First-principles data

Crystal & Space group & System & Method & Result \\
\hline
BaNiO2 & Cmcm & - & r²SCAN+U & upper limit of the phonon spectrum 628 1/cm; highest LO phonon frequency at Γ 628 1/cm; mean vibrational frequency 301 1/cm; first-moment Debye temperature 576 K; largest phonon band gap 0 1/cm; zero-point energy 55.9 meV atom⁻¹ \\
GaBiSrO$_5$ & No. 15 & p-type conduction & r²SCAN + spin-orbit coupling & thermoelectric power at room temperature and a carrier density of 1e+18 cm⁻³ 733 μV K⁻¹; thermoelectric power at room temperature and a carrier density of 1e+19 cm⁻³ 535 μV K⁻¹; thermoelectric power at room temperature and a carrier density of 1e+20 cm⁻³ 336 μV K⁻¹; thermoelectric power at room temperature and a carrier density of 1e+21 cm⁻³ 137 μV K⁻¹ \\